amorphous 1:1:4 indium-gallium-zinc oxide, 13 O atoms (those within 4 Å of the defect) at an O vacancy (charge +2; the missing O was bonded to 1 In, 1 Ga and 2 Zn; nearest metals Zn at 2.1 Å, Zn at 2.3 Å, Ga at 2.3 Å, In at 2.6 Å and Ga at 2.9 Å) | r²SCAN (remark: not checked against measurements; a learned potential made the glass; without the cell's charged background, about 0.2 eV higher per unit of positive charge) | mean initial-state ΔEB(O 1s) relative to the same atoms with no defect 0.30 eV
β-Si3N4(0001) with 6.0 NH2 and 6.0 NH per nm², C atom (in a molecule with no bond to the surface; bonded to 3 H and Hf) of intact adsorbed Hf(MeCp)2Me(OMe), coverage 0.67 per nm² | r²SCAN ΔSCF on r²SCAN+rVV10 geometries (remark: its lab check passed, but had no case like this) | C 1s core ionization energy (relative to the vacuum level of the surface with no adsorbate, calibrated using one experimental peak) 287.26 eV
O-deficient site (V_O) with added N close to the a-Al2O3/a-InGaZnO4 interface, d_int = 1.4 Å (in a-Al2O3, from interface #2) | HSE (remark: one site in one model; the passivant doesn't stay bonded at the defect; this method missed its lab check) | isotropic N-14 hyperfine coupling constant of the atom with the largest spin density, charge state +4 43.6 MHz
Ga3AlP4 [P-43m], interstitial C, an ordered alloy | r²SCAN | Bader charge on C for defect charge state q = +2 -2.03 e | Bader charge on C for defect charge state q = +1 -1.77 e | Bader charge on C for defect charge state q = 0 -1.88 e | Bader charge on C for defect charge state q = -1 -1.83 e
hydrogenated amorphous carbon (a-C:H) with 36% H (modelled as C96H54), reaction C=C + NH3 → C(NH2)-CH of one molecule with one C=C bond, at one 1.35 Å bond picked for a low transition state and for a low product, with the attacked C bonded to 1 H and 2 C, and the double bond's other C to 1 H and 2 C at angles of 118° and 126° to the bond | transition-state theory on r²SCAN+rVV10 (remark: not checked against measurements; the glass is a bond-switching model; no tunnelling or back reaction) | decadic logarithm of the kinetic prefactor in s⁻¹ with the zero-point vibrational term at 900 °C 11.4
Hf0.25Zr0.75O2 with the monoclinic P21/c structure, Al acceptors on 6.25% of the cation sublattice, O-site vacancies (1.56%) providing charge compensation, no applied stress, one SQS realization with cell contents Zr23Hf7Al2O63 | r²SCAN+rVV10 (remark: not checked against measurements) | BH 190 GPa | shear modulus (Voigt–Reuss–Hill average) 87 GPa
a 6-atom Rh cluster on bare monoclinic WO3(001), lowest form found, unreacted with the surface | GGA-PBEsol (remark: the same calculation in r2SCAN+rVV10 missed its lab check) | energy gain per atom on clustering of isolated adatoms (positive if clustering is favourable) 0.86 eV | formation energy per atom with respect to bulk metal 1.89 eV | cohesive energy per atom of the adsorbed cluster, including its bonding to the surface, vs. free atoms (positive = bound) 4.78 eV | splitting energy into 4-atom + 2-atom adsorbed clusters 2.94 eV | splitting energy into 3-atom + 3-atom adsorbed clusters 3.13 eV
4H-CSi, calcium dopant on a silicon site, 4H polytype, charge +1, spin 3/2, on the quasi-cubic site of Si, about Cs symmetry, nucleus: C with 4 Si at 1.86 to 1.90 Å, 5.54 Å from the atom with the most spin, mean of 2 alike | r²SCAN on HSE06 geometries (remark: a state with opposed spins is lower; the ground state is unsure) | site spin magnetisation (Voronoi-cell integration) 0.063 electrons
initial intermediate in aqueous-phase Si–O bond breaking by HF2⁻ in the SiF3–OSiH3 cluster model of SiO2, 4 further explicit waters, etchant at 1 mol/L, associative path; at this point: adduct | B3LYP-D4/C-PCM | distance between the central Si and the leaving O 1.645 Å
amorphous InGaZnO4 (cooled at 3 K/ps), O atom (bonded to 2 In, 1 Ga and 1 Zn; 2.96 Å from the defect) at an O vacancy with one H 2.3 Å away (charge -1; as H on metal; the missing O was bonded to 2 In and 1 Ga; the metals nearest to the vacant site are Ga at 1.4 Å, In at 1.8 Å, In at 2.2 Å, Ga at 3.3 Å and Zn at 3.5 Å) | r²SCAN (remark: not checked against measurements; a learned potential made the glass; metals trap two of the electrons, and in HSE06 such forms are almost never as stable as charge +1; without the cell's charged background, about 0.2 eV higher per unit of positive charge; with the core hole its sign may differ) | O 1s binding energy shift without final-state effects, relative to the O average in the defect-free film 0.64 eV | initial-state oxygen 1s core-electron binding energy minus that of the same atom without the defect 0.07 eV
rutile O2Ti, aluminum dopant on a titanium site paired with hydrogen at an interstitial site, charge +1, spin 1/2, about C1 symmetry, nucleus: Al with 6 O at 1.87 to 1.96 Å, part of the defect, 1.94 Å from the atom with the most spin | r²SCAN on HSE06 geometries | ²⁷Al quadrupolar coupling constant -2.00 MHz | site spin magnetisation (Voronoi-cell integration) -0.007 electrons
SiF3 adsorbed on Si-terminated tetragonal WSi2(112) precovered with 14.5 Si per nm², 1.24 nm² cell | rev-vdW-DF2 (remark: an adsorbed state may be short-lived; the search may have missed a lower arrangement of the layer) | shortest adsorbate-surface Si-Si bond length 2.34 Å | F-Si bond length of the adsorbed species 1.60 Å
alpha-quartz SiO2 [P3221], C on O's site next to F on O's site, net spin 0 μB at charge +1 and 1 μB at charge 0 | DD-r²SCAN | generalised configuration coordinate offset ΔQ between the +1 and 0 charge states 2.27 amu^½ Å | max. atomic displacement, +1/0 0.22 Å
reactant complex of the gas-phase ligand exchange CoCl2 + SiH3N(CH3)2 → Co(N(CH3)2)Cl + SiH3Cl, quartet electronic state | ωB97X-D3(BJ) | length of the Co–Cl bond that is cleaved in the reaction 2.16 Å | Co-Cl Mayer bond order (bond broken by the reaction) 0.97 | length of the Si–N bond that is cleaved in the reaction 1.79 Å | Si-N Mayer bond order (bond broken by the reaction) 0.88 | separation of the cobalt and nitrogen atoms between which the reaction forms a bond 2.07 Å | Mayer bond index of the Co-N bond that the reaction creates 0.43
gaseous TeH(OtBu), name: (tert-butoxo)hydridotellurium | PBE0-D3(BJ)//ωB97X-D3(BJ) (remark: not checked against measurements) | ionisation energy (vertical) 8.20 eV | adiabatic electron affinity 0.84 eV | vertical detachment energy of the anion 1.89 eV
amorphous oxide of In and Zn in the atomic ratio 1:5, O atom (bonded to 1 In and 3 Zn; 3.62 Å from the defect) at an O vacancy with one H 2.7 Å away (charge -1; as H on metal; the missing O was bonded to 4 Zn; the metals nearest to the vacant site are Zn at 1.6 Å, Zn at 1.7 Å, Zn at 1.7 Å, Zn at 2.8 Å and Zn at 3.1 Å) | HSE06 on r²SCAN geometries (remark: such values missed their lab check; a learned potential made the glass; metals trap two of the electrons, and in HSE06 such forms are almost never as stable as charge +1) | nuclear quadrupole coupling constant C_Q of ¹⁷O -2.70 MHz
a free-standing (001) film of 6 cation layers cut from polar orthorhombic (Pca21) ZrO2, polar axis c, 1×2 cell, with 2 × (OH⁻ added on the positive face and H⁺ added on the negative face), doped with 2 Sc for Zr and 1 O vacancy per 53 Å² cell, dopants in the outermost cation layer at the polarization's negative face | r²SCAN+rVV10 (remark: not checked against measurements) | ΔE_sol for host + bixbyite Sc2O3 → Sc-doped host + monoclinic ZrO2 -0.179 eV per Sc
monoclinic O2Zr [P2_1/c], scandium dopant on a zirconium site paired with the oxygen vacancy, lowest-energy structure taken separately for each charge | HSE (remark: not checked against measurements) | ΔE_form at ε_vol = -1.5% (hydrostatic), q = +1, EF at VBM -26 meV | ΔE_form at ε_vol = +1.5% (hydrostatic), q = +1, EF at VBM 13 meV | change in defect formation energy at -2% biaxial strain in the (001) plane for charge state +1, with the Fermi level at the VBM -147 meV | change in defect formation energy at +2% biaxial strain in the (001) plane for charge state +1, with the Fermi level at the VBM 21 meV | formation energy change ΔE_form at the VBM for defect charge +1 (uniaxial stress ∥ [100], -1% strain) -20 meV | formation energy change ΔE_form at the VBM for defect charge +1 (uniaxial stress ∥ [100], +1% strain) 16 meV
C [Fd-3m], boron at a substitutional site paired with oxygen at a substitutional site, charge -2, spin 1/2, about C1 symmetry, nucleus: C with 3 C at 1.47 to 1.49 Å, with the most spin | HSE | smallest-magnitude principal component of the carbon-13 HFC tensor 119 MHz | ¹³C hyperfine principal value A2 (intermediate in magnitude) 119 MHz | largest-magnitude principal component of the carbon-13 HFC tensor 324 MHz | core contribution to A_iso(¹³C) -81.2 MHz
the aqueous cleavage of the Mo-O bond of MoO2(OH)-OMoO2OH (a cluster model of MoO3) by water, 1 further explicit water, in pure water, hydrolysis | ωB97M-V/C-PCM//B3LYP-D4 (remark: this method missed its lab check; the metal has fewer neighbors than in many solids, so may react far more easily than its film; the metal may hold too few waters; ωB97M-V's barriers on metals are below measured ones; forms with a further bridge, which can be much lower, were left out) | free energy of activation ΔG_act (25 °C, max. rise from reactants or any prior minimum) 47.9 kJ/mol | log10 of the Eyring rate constant per bond (s⁻¹) in pure water at 25 °C 4.4
rutile GeO2 [P4_2/mnm], fluorine dopant on an oxygen site paired with a nitrogen dopant on an oxygen site, charge 0, C2v symmetry, local vibrational mode: the 2nd highest of 2 | PBEsol at r²SCAN's lattice (remark: its lab check passed, but had no case like this; may lie within the host's longitudinal optical band) | ω_harm 879 cm^-1
third intermediate in the aqueous cleavage of the Si-Si bond of SiF3-SiH2F (a cluster model of silicon) by HF2⁻, 3 further explicit waters, etchant at 1 mol/L, associative path; at this point: adduct | B3LYP-D4/C-PCM | interatomic distance r(Si-Si) for the bond to the departing group 2.392 Å
amorphous oxide of Ga and Zn in the atomic ratio 1:5, Zn atom (neighbours O at 1.94, 1.97, 2.04 and 2.05 Å; nearest metal Ga at 3.18 Å; 5.08 Å from the defect) at an O vacancy holding one H (charge 0; as H on metal; the missing O was bonded to 2 Ga and 1 Zn; nearest metals Ga at 1.9 Å, Ga at 2.1 Å, Zn at 2.5 Å, Zn at 2.8 Å and Zn at 2.8 Å) | HSE06 on r²SCAN geometries (remark: not checked against measurements; a learned potential made the glass; it may ionize in a larger cell; the isotropic part lacks core polarization; this form is never the stable one in HSE06) | isotropic part of the ⁶⁷Zn hyperfine interaction 7.2 MHz | ⁶⁷Zn hyperfine principal value (smallest in magnitude) 6.8 MHz | ⁶⁷Zn hyperfine tensor eigenvalue of second-largest magnitude 7.0 MHz | principal ⁶⁷Zn HFCC (largest in magnitude) 7.7 MHz
Br-covered Pd(111) at a coverage of 7.6 Br atoms/nm², starting from the clean surface, lateral cell area of 0.79 nm² | r²SCAN+rVV10 (remark: a rebuilt layer, which a real surface needn't reach; its electronic state is in doubt; r2SCAN+rVV10's magnetism here may be an artefact) | mean Bader charge per added bromine atom bonded to 3 Pd -0.27 e | ⟨d(Br–Pd)⟩ for added Br bonded to 3 Pd 2.611 Å